DFT results

Crystal  Space group  Case  Theory  Result
rhodium silicide (RhSi)  P2$_1$3  free-standing [100] nanowire (d = 1.15 nm), 38 atoms per unit cell, composition Rh$_{19}$Si$_{19}$  r²SCAN  fractional coordination loss 1 − ⟨Z⟩/Z$_{bulk}$ of the ideal cut (neighbors within 2.98 Å) 22 %; proportion of under-coordinated atoms in the unrelaxed, as-cut geometry 63 %
Al$_3$Sc intermetallic  Pm$\bar{3}$m  free-standing [100] nanowire (d = 0.92 nm), 16 atoms per unit cell, composition Al$_{12}$Sc$_4$  r²SCAN  fractional coordination loss 1 − ⟨Z⟩/Z$_{bulk}$ of the ideal cut (neighbors within 3.47 Å) 31 %; proportion of under-coordinated atoms in the unrelaxed, as-cut geometry 88 %